With rev-vdW-DF2//r2SCAN+rVV10, we obtain for the etch step (*CH2)SiF3 + H2O(g) → *CH3 + SiF3(OH)(g) (H2O breaking the last Si-C back bond) on α-cristobalite SiO$_2$ cut along the (101) plane and hydroxylated to 4.9 Q³ Si–OH groups per nm² (lateral cell size: 1.63 nm²) (remark: r2SCAN+rVV10 missed its lab check on barriers) a forward barrier from the adsorbed state of 1.96 eV, an E(TS) − E(separated reactants) of 1.39 eV and a reverse barrier height measured from the adsorbed product state of 2.64 eV.
Calculations on the etch step (*Ge)GeF3 + Br(g) → *Ge• + GeBrF3(g) (Br• breaking the last Ge-Ge back bond; once the site has reacted with 2 F2) on (2×1) Ge(100) with F on every dimer atom, one each (in-plane supercell area: 1.28 nm2) with r2SCAN+rVV10 (remark: this method missed its lab check on barriers; a barrierless path may exist; any barrier to the etchant's arrival is left out; its electronic state is in doubt; semilocal DFT tends to lower or remove radicals' barriers; the saddle covers only a later part of the step) yield an activation barrier relative to the initial state of 0.01 eV.
Calculations on the etch step (*Si)2(*SiCl)SiCl + Cl(g) → (*Si)2SiCl2 + *SiCl• (Cl• breaking the Si-Si dimer bond; biaxially strained by +2%) on Si(100)-(2×1), with one Cl on each dimer atom (1.23 nm² cell) with r2SCAN+rVV10 (remark: this method missed its lab check on barriers; no saddle was found; semilocal DFT tends to lower or remove radicals' barriers; the barrier from the intact adsorbed state is unknown) yield an activation barrier relative to the initial state of 0.00 eV.
Calculations on the reaction Si-N + CH3OH → Si-OCH3 + H-N of one molecule with one Si-N bond in Si$_2$N$_2$O glass (attack at Si bearing 1 O and 3 N, on one 1.74 Å bond picked for its low-lying product, the leaving N shared by 3 Si at 115° and 121° to the bond) with rev-vdW-DF2 on r2SCAN+rVV10 geometries (remark: barely checked against measurements; a learned potential made the glass; other bonds change too; probably about 0.2 eV too low, to judge by coupled cluster on molecules; includes the molecule's move from another atom, where it may react more easily; the attacked bond doesn't fully break) yield an E$_{TS}$ − E(lowest state of the molecule beside the bond) of 1.64 eV.